Computed values

At the r²SCAN level, rhombohedral La₂CF in R-3m shows a phonon-limited resistivity at 300 K along the best direction in r2SCAN of 29.16 μΩ cm.
At the r²SCAN level, tetragonal BaPtSn₃ in I4mm shows a phonon-limited resistivity at 300 K along the best direction in r2SCAN of 19.47 μΩ cm, a ratio of the highest to the lowest resistivity by direction in r2SCAN of 1.38, a phonon-limited resistivity at 77 K by Ziman's formula in r2SCAN of 4.32 μΩ cm, a rise of the phonon-limited resistivity with temperature at 300 K in r2SCAN of 0.35 % per K, a Drude lifetime of the electrons at 300 K in r2SCAN of 12.6 fs and a plasma energy in r2SCAN of 4.26 eV.
At the r²SCAN level, AcTcSi in P4/nmm shows a phonon-limited resistivity at 300 K along the best direction in r2SCAN of 71.29 μΩ cm, a ratio of the highest to the lowest resistivity by direction in r2SCAN of 1.31, a phonon-limited resistivity at 77 K by Ziman's formula in r2SCAN of 14.86 μΩ cm, a rise of the phonon-limited resistivity with temperature at 300 K in r2SCAN of 0.35 % per K, a Drude lifetime of the electrons at 300 K in r2SCAN of 8.5 fs and a plasma energy in r2SCAN of 2.73 eV.
According to r²SCAN, trigonal Sc₃Sb₂S in P-3m1 has a phonon-limited resistivity at 300 K along the best direction in r2SCAN of 32.78 μΩ cm, a ratio of the highest to the lowest resistivity by direction in r2SCAN of 2.18, a phonon-limited resistivity at 77 K by Ziman's formula in r2SCAN of 5.34 μΩ cm, a rise of the phonon-limited resistivity with temperature at 300 K in r2SCAN of 0.371 % per K, a Drude lifetime of the electrons at 300 K in r2SCAN of 11.7 fs and a plasma energy in r2SCAN of 3.23 eV.
According to r²SCAN, rhombohedral Sr₄Pt₄GeP₃ in R3 has a phonon-limited resistivity at 300 K along the best direction in r2SCAN of 211.96 μΩ cm, a ratio of the highest to the lowest resistivity by direction in r2SCAN of 1.26, a phonon-limited resistivity at 77 K by Ziman's formula in r2SCAN of 36.57 μΩ cm, a rise of the phonon-limited resistivity with temperature at 300 K in r2SCAN of 0.365 % per K, a Drude lifetime of the electrons at 300 K in r2SCAN of 5.2 fs and a plasma energy in r2SCAN of 2.04 eV.
At the r²SCAN level, MgRh2Al in Fm-3m shows a phonon-limited resistivity at 300 K along the best direction in r2SCAN of 2.83 μΩ cm, a ratio of the highest to the lowest resistivity by direction in r2SCAN of 1, a phonon-limited resistivity at 77 K by Ziman's formula in r2SCAN of 0.36 μΩ cm, a rise of the phonon-limited resistivity with temperature at 300 K in r2SCAN of 0.38 % per K, a Drude lifetime of the electrons at 300 K in r2SCAN of 43.9 fs and a plasma energy in r2SCAN of 6.28 eV.
According to r²SCAN, YNi in Cmcm has a phonon-limited resistivity at 300 K along the best direction in r2SCAN of 18.94 μΩ cm, a ratio of the highest to the lowest resistivity by direction in r2SCAN of 2.42, a phonon-limited resistivity at 77 K by Ziman's formula in r2SCAN of 4.73 μΩ cm, a rise of the phonon-limited resistivity with temperature at 300 K in r2SCAN of 0.35 % per K, a Drude lifetime of the electrons at 300 K in r2SCAN of 10.5 fs and a plasma energy in r2SCAN of 4.31 eV.
At the r²SCAN level, Sc2RhIr in P4/mmm shows a phonon-limited resistivity at 300 K along the best direction in r2SCAN of 4.39 μΩ cm, a ratio of the highest to the lowest resistivity by direction in r2SCAN of 1.33, a phonon-limited resistivity at 77 K by Ziman's formula of 0.77 μΩ cm, a rise of the phonon-limited resistivity with temperature at 300 K in r2SCAN of 0.37 % per K, a Drude lifetime of the electrons at 300 K in r2SCAN of 75.8 fs and a plasma energy in r2SCAN of 3.51 eV.